- thallium hexafluorophosphate in R-3: MS-B86bl average electron effective mass 0.84 m0